Simulation summary

Compound, Space group, Functional, Calculated minimum vertical gap between the valence and conduction bands [eV], Theoretical density [g cm⁻³], Energy relative to competing phases [meV atom⁻¹]
K₄S₂SeZn, #2, HSE06, 2.85, 2.56, 39